Computed values

We ran HSE06+rVV10 on r2SCAN+rVV10 geometries on one Ti atom on free-standing 1L 1H-MoS2 with a 21.8°-misoriented 5-7 tilt boundary with Mo-Mo bonds (remark: not checked against measurements; assumes that the spin changes freely; leaving the opening costs more) and found that its through-plane migration barrier across the sheet from the landing site is 1.11 eV. We ran r2SCAN+rVV10 on the reaction InCl(g) → InCl* (adsorption of a growth species) on clean (110) AlAs (computational cell spanning 1.36 nm^2) (remark: not checked against measurements) and found that its adsorption energy (negative if bound) is -2.00 eV. When Pt at the Co position in CoSi2 (Fm-3m) is calculated with RPBE (remark: not checked against measurements), the formation energy relative to the most stable Pt site in the extreme Co-rich limit, where a native defect has zero formation energy is 0.00 eV, the formation energy relative to the most stable Pt site in the extreme Si-rich limit, where a native defect has zero formation energy is 0.00 eV and the E_f − E_f,min for Pt sites at mid-range chemical potentials is 0.00 eV. We ran ωB97M-V//ωB97X-D3(BJ) on the gas-phase dissociation Hf(EtCp)(NMe2)2⁻ → Hf(EtCp)(NMe2) + NMe2⁻ (remark: not checked against measurements; spin-contaminated; more diffuse functions might bind the anion more) and found that its D(0 K) is 3.47 eV. We ran r2SCAN+rVV10 on acetic acid adsorbed on β-Si3N4(0001) with 6.0 F and 6.0 NH per nm² (adsorbed without dissociation, 0.67/nm²) and found that its surface preparation energy (distortion to the adsorption geometry) is 0.08 eV, its ΔE_def of the adsorbate is 0.03 eV, its interaction energy between the deformed adsorbate and the deformed surface is -0.78 eV and its E_ads,nl (nonlocal dispersion part of the adsorption energy) is -0.22 eV. We ran r2SCAN+rVV10//rev-vdW-DF2 on Ti(C2H5)I3* dissociation to Ti(C2H4)I3* + H* on the (110) face of the γ phase of TiAl, Al-terminated (remark: this method puts whole depositions too far uphill; the slab's lower magnetic state isn't used) and found that its reaction energy with each species adsorbed separately is 0.04 eV. When a surface Rh atom (bonded to 9 Rh, and to Co of the adsorbate; level with the adsorbate-free surface's top heavy atom) beside intact adsorbed CoCp(CO)2 on adsorbate-free Rh (111) facet (adsorbate coverage of 1.01 per nm²) is calculated with r2SCAN on r2SCAN+rVV10 geometries (remark: at best metastable, as a reacted form is lower), the Bader atomic charge q(Rh) in the electronic ground state is -0.05 e and the final-state partial charge on Rh from Bader analysis, including the charge of the core hole is -0.16 e. When an O atom (bonded to 2 In and 1 Zn; 2.86 Å from the defect) at an O vacancy holding one H (charge +1; as H on metal; the missing O was bonded to 3 In and 1 Zn; nearest metals Zn at 1.8 Å, In at 2.1 Å, In at 2.3 Å, In at 2.6 Å and In at 3.4 Å) in non-crystalline In-Zn oxide of metal composition In:Zn = 2:1 is calculated with r²SCAN (remark: such values missed their lab check; a learned potential made the glass), the NQCC C_Q for ¹⁷O is 5.31 MHz and the asymmetry parameter of the nuclear quadrupole interaction is 0.48. We ran scalar-relativistic PBE0 on an isolated Y⁰–Xe⁰ atom pair (lowest state found, head-on (180° c.m. scattering), c.m. energies) (remark: not checked against measurements) and found that its turning-point distance for a collision energy of 1 eV is 2.652 Å, its turning-point distance for a collision energy of 3 eV is 2.329 Å, its turning-point distance for a collision energy of 10 eV is 1.975 Å, its turning-point distance for a collision energy of 30 eV is 1.644 Å, its turning-point distance for a collision energy of 100 eV is 1.285 Å and its turning-point distance for a collision energy of 300 eV is 0.975 Å. When the gas-phase dissociative electron attachment e⁻ + FeCp(OH) → Fe(OH) + Cp⁻ is calculated with ωB97M-V//ωB97X-D3(BJ) (remark: not checked against measurements; a ground state's spin is unsure), the thermochemical threshold at 0 K is 1.95 eV. We ran CCSD(T)//ωB97X-D3(BJ) on the gas-phase ion-pair formation e⁻ + Si(OH)3(OEt) → Si(OH)3⁻ + OEt⁺ (rearranged) + e⁻ (remark: not checked against measurements) and found that its thermochemical threshold at 0 K is 10.36 eV. We ran r²SCAN on off-center substitutional N at the Si site in Mo3Si (Pm-3n) (remark: not checked against measurements) and found that its formation energy relative to the most stable N site in the extreme Mo-rich limit, where a native defect has zero formation energy is 0.00 eV, its formation energy relative to the most stable N site in the extreme Si-rich limit, where a native defect has zero formation energy is 2.86 eV and its E_f − E_f,min for N sites at mid-range chemical potentials is 1.26 eV.